We ran GW (G0W0 from PBE) on cubic lead titanate (No. 221) and found that its calculated direct gap E_g,dir is 3.077 eV.